[HSE] Au2CuSn4 (#12) (remark: doubtful: it includes the strain energy of another functional's geometry): formation energy = -0.07 eV/atom
[r²SCAN] Au8Hf (#139): formation energy = -0.19 eV/atom
[r2SCAN+SOC] PdSi3Sr (#107) (remark: doubtful: it includes the strain energy of another functional's geometry): formation energy = -0.53 eV/atom
[WC] Mg5Se4Te (#119) (remark: doubtful: it includes the strain energy of another functional's geometry): formation energy = -1.16 eV/atom